Computed values

compound	case	theory	remark	result
clean Cu(111)	reaction Hf(NO3)4 → HfN4O12* (with its ring open) at a full inhibitor layer of butanethiol (bound by BuSH → C4H9S* + ½ H2; 6.1 per nm²), less one molecule per cell,, A = 1.48 nm², P = 10 Pa	transition-state theory on r2SCAN+rVV10	not checked against measurements; from a constrained structure, not a true saddle; the adsorbed precursor is ionized, so this holds only at about one per cell; the inhibitors move aside, over an unknown barrier; the top may be a constrained point on the way into the layer; with estimated vibrations	log10(net TOF / s⁻¹) at 150 °C, without competing reactions -9.8; log10(net TOF / s⁻¹) at 250 °C, without competing reactions -8.0; log10(net TOF / s⁻¹) at 350 °C, without competing reactions -6.8
clean W(110)	reaction BuCN → C5H8N* + H* (by C-H scission; BuCN = pentanenitrile), A = 1.13 nm², P = 10 Pa	transition-state theory on r2SCAN+rVV10	this method missed its lab check on sticking probabilities; assumes that the H is carried off	log10(net TOF / s⁻¹) at 150 °C, without competing reactions 4.3; log10(net TOF / s⁻¹) at 250 °C, without competing reactions 4.4; log10(net TOF / s⁻¹) at 350 °C, without competing reactions 4.4; log10(net TOF / s⁻¹) at 450 °C, without competing reactions 4.3
Cu native-oxide surrogate, Cu2O(100) with 5.6 bridging OH per square nanometer	reaction Hacac → acac* + H* (by O-H scission; Hacac = acetylacetone (enol)), A = 1.43 nm², P = 10 Pa	transition-state theory on rev-vdW-DF2//r2SCAN+rVV10	this method missed its lab check on sticking probabilities; the product can fall back, so it assumes a further step that takes 1 s; with estimated vibrations	log10(net TOF / s⁻¹) at 150 °C, without competing reactions -5.6; log10(net TOF / s⁻¹) at 250 °C, without competing reactions -7.1; log10(net TOF / s⁻¹) at 350 °C, without competing reactions -8.1; log10(net TOF / s⁻¹) at 450 °C, without competing reactions -8.9
amorphous SiO2 with 4.1 OH per nm²	reaction [C2H3O2]* + Hf(MeCp)2Me2 → Me* + [C2H3O2]Hf(MeCp)2Me (Hf(MeCp)2Me2 = dimethylbis(methylcyclopentadienyl)hafnium) at a full inhibitor layer of acetic acid (bound by AcOH + OH* → C2H3O2* + H2O; 3.4 per nm²), 1.45 nm² cell, gas at 10 Pa	transition-state theory on r2SCAN+rVV10	not checked against measurements; an unconfirmed saddle; one patch of a glass that a learned potential made; the separated products may be too high; the slab has a lower form; with estimated vibrations	log10(net TOF / s⁻¹) at 150 °C, without competing reactions -10.3; log10(net TOF / s⁻¹) at 250 °C, without competing reactions -8.8; log10(net TOF / s⁻¹) at 350 °C, without competing reactions -7.7
wurtzite CoO(0001) with 5.7 bridging OH per nm² (a model of cobalt's native oxide)	reaction Ru(EtCp)2 → C14H17Ru* + H* (by C-H scission, and then H2O leaves to the gas; Ru(EtCp)2 = bis(ethylcyclopentadienyl)ruthenium) at a full inhibitor layer of acetic acid (bound by AcOH + OH* → C2H3O2* + H2O; 5.7 per nm²), less one molecule per cell,, 1.40 nm² cell, gas at 10 Pa	transition-state theory on r2SCAN+rVV10	not checked against measurements; with estimated vibrations	log10(net TOF / s⁻¹) at 150 °C, without competing reactions -19.7; log10(net TOF / s⁻¹) at 250 °C, without competing reactions -15.4; log10(net TOF / s⁻¹) at 350 °C, without competing reactions -12.5
bare Ru(0001)	reaction Ta(NMe2)5 → C10H29N5Ta* + H* (by C-H scission; Ta(NMe2)5 = pentakis(dimethylamido)tantalum) at a full inhibitor layer of acetic acid (bound by AcOH → C2H3O2* + ½ H2; 7.6 per nm²), 1.57 nm² cell, gas at 10 Pa	transition-state theory on optB88-vdW//r2SCAN+rVV10	not checked against measurements; from a constrained structure, not a true saddle; the final products' energy is unknown; the inhibitors move aside, over an unknown barrier; with estimated vibrations	log10(net TOF / s⁻¹) at 150 °C, without competing reactions -55.8; log10(net TOF / s⁻¹) at 250 °C, without competing reactions -46.3; log10(net TOF / s⁻¹) at 350 °C, without competing reactions -39.9
OH-terminated amorphous HfO2 (6.7 OH nm⁻²)	reaction [C6H6N]* + HfCp2Cl2 → Cl* + [C6H6N]Hf(C5H5)2Cl (HfCp2Cl2 = dichlorobis(cyclopentadienyl)hafnium) at a full inhibitor layer of aniline (bound by aniline + OH* → C6H6N* + H2O; 4.2 per nm²), A = 1.19 nm², P = 10 Pa	transition-state theory on HSE06-D3(BJ)//r2SCAN+rVV10	not checked against measurements; one patch of a glass that a learned potential made; with estimated vibrations	log10(net TOF / s⁻¹) at 150 °C, without competing reactions -18.5; log10(net TOF / s⁻¹) at 250 °C, without competing reactions -15.1; log10(net TOF / s⁻¹) at 350 °C, without competing reactions -12.7
OH-terminated amorphous Al2O3 (7.2 OH nm⁻²)	reaction MoOF4 → MoOF3* + F* at a full inhibitor layer of aniline (bound by aniline + OH* → C6H6N* + H2O; 4.5 per nm²), A = 1.11 nm², P = 10 Pa	transition-state theory on rev-vdW-DF2//r2SCAN+rVV10	not checked against measurements; from a constrained structure, not a true saddle; in the adsorbed product the ligand only bridges to the surface; one patch of a glass that a learned potential made; the product can fall back, so it assumes a further step that takes 1 s; the slab has a lower form; the top may be a constrained point on the way into the layer; with estimated vibrations	log10(net TOF / s⁻¹) at 250 °C, without competing reactions -16.2; log10(net TOF / s⁻¹) at 400 °C, without competing reactions -15.8; log10(net TOF / s⁻¹) at 550 °C, without competing reactions -15.5
amorphous Si3N4 with 4.3×10¹⁴ cm⁻² NH2 and 4.3×10¹⁴ cm⁻² NH	reaction NH2* + PhCOOH → C7H5O2* + NH3 (PhCOOH = benzoic acid), A = 1.16 nm², P = 10 Pa	transition-state theory on ωB97M-V//r2SCAN+rVV10	r2SCAN+rVV10 missed its lab check on sticking probabilities; its edge-sharing tetrahedra may be unusually reactive; one patch of a glass that a learned potential made; the slab has a lower form	log10(net TOF / s⁻¹) at 150 °C, without competing reactions 1.3; log10(net TOF / s⁻¹) at 250 °C, without competing reactions 0.8; log10(net TOF / s⁻¹) at 350 °C, without competing reactions 0.5; log10(net TOF / s⁻¹) at 450 °C, without competing reactions 0.2
amorphous Ta2O5 with 4.7 OH per nm²	reaction [C2H3O2]* + MoO2Cl2 → Cl* + [C2H3O2]MoO2Cl* at a full inhibitor layer of acetic acid (bound by AcOH + OH* → C2H3O2* + H2O; 3.9 per nm²), less one molecule per cell,, 1.27 nm² cell, gas at 10 Pa	transition-state theory on r2SCAN+rVV10	not checked against measurements; in the adsorbed product the ligand only bridges to the surface; one patch of a glass that a learned potential made; the product can fall back, so it assumes a further step that takes 1 s; the slab has a lower form; with estimated vibrations	log10(net TOF / s⁻¹) at 250 °C, without competing reactions -5.1; log10(net TOF / s⁻¹) at 400 °C, without competing reactions -4.9; log10(net TOF / s⁻¹) at 550 °C, without competing reactions -6.5
bare Mo(110)	reaction Mo(CO)6 → Mo(CO)5* + CO* at a full inhibitor layer of benzotriazole (bound by benzotriazole → C6H5N3*; 2.0 per nm²), 1.54 nm² cell, gas at 10 Pa	transition-state theory on optB88-vdW//r2SCAN+rVV10	not checked against measurements; a higher saddle may lie on the way; from a constrained structure, not a true saddle; the inhibitors move aside, over an unknown barrier; the product can fall back, so it assumes a further step that takes 1 s; with estimated vibrations	log10(net TOF / s⁻¹) at 150 °C, without competing reactions 4.2; log10(net TOF / s⁻¹) at 250 °C, without competing reactions 1.2; log10(net TOF / s⁻¹) at 350 °C, without competing reactions -1.4
hydroxylated monoclinic ZrO2(-111), with 4.5 bridging OH per nm²	reaction HfCl4 → HfCl3* + Cl*, 1.33 nm² cell, gas at 10 Pa	transition-state theory on optB88-vdW//r2SCAN+rVV10	r2SCAN+rVV10 missed its lab check on sticking probabilities; an unconfirmed saddle; includes a rearrangement of the surface; the product can fall back, so it assumes a further step that takes 1 s; the product is barely a minimum; the saddle may be that of another motion; with estimated vibrations	log10(net TOF / s⁻¹) at 150 °C, without competing reactions -15.4; log10(net TOF / s⁻¹) at 250 °C, without competing reactions -12.5; log10(net TOF / s⁻¹) at 350 °C, without competing reactions -10.4; log10(net TOF / s⁻¹) at 450 °C, without competing reactions -9.0
TiN (100), bare	reaction [C2H3O2]* + Mo(C6H6)2 → [C2H3O2]Mo(C6H6)* + C6H6 at a full inhibitor layer of acetic acid (bound by AcOH → C2H3O2* + ½ H2; 5.6 per nm²), A = 1.78 nm², P = 10 Pa	transition-state theory on rev-vdW-DF2//r2SCAN+rVV10	not checked against measurements; a structure isn't fully relaxed; from a constrained structure, not a true saddle; with estimated vibrations	log10(net TOF / s⁻¹) at 150 °C, without competing reactions -40.4; log10(net TOF / s⁻¹) at 250 °C, without competing reactions -32.7; log10(net TOF / s⁻¹) at 350 °C, without competing reactions -27.4
OH-terminated amorphous TiO2 (4.1 OH nm⁻²)	reaction C3H9OSi* + H2O → C3H10OSi + OH* at a full inhibitor layer of (dimethylamino)trimethylsilane (bound by SiMe3(NMe2) + H* → SiC3H9* + C2H7N; 3.4 per nm²), A = 1.46 nm², P = 10 Pa	transition-state theory on ωB97M-V//r2SCAN+rVV10	r2SCAN+rVV10 missed its lab check on layers' densities and losses; one patch of a glass that a learned potential made	log10(net TOF / s⁻¹) at 150 °C, without competing reactions -3.9; log10(net TOF / s⁻¹) at 250 °C, without competing reactions -3.0; log10(net TOF / s⁻¹) at 350 °C, without competing reactions -2.4; log10(net TOF / s⁻¹) at 450 °C, without competing reactions -1.9
Si(100)-(2×1), with one H on each dimer atom	reaction Si-H* + HfCl4 → Si-Cl* + HfHCl3, 1.18 nm² cell, gas at 10 Pa	transition-state theory on rev-vdW-DF2//r2SCAN+rVV10	this method missed its lab check on sticking probabilities	log10(net TOF / s⁻¹) at 150 °C, without competing reactions -9.4; log10(net TOF / s⁻¹) at 250 °C, without competing reactions -7.6; log10(net TOF / s⁻¹) at 350 °C, without competing reactions -6.5; log10(net TOF / s⁻¹) at 450 °C, without competing reactions -5.6